When wurtzite Al0.67Sc0.33N with Zn on 8.33% of the cation sites and Hf on 8.33% of the cation sites (stress-free, one quasi-random Al24Sc16Hf4Zn4N48 cell) is calculated with hybrid DFT (HSE06), the clamped static relative permittivity perpendicular to the c axis is 9.89 and the static dielectric tensor component ε33 at fixed strain is 15.70.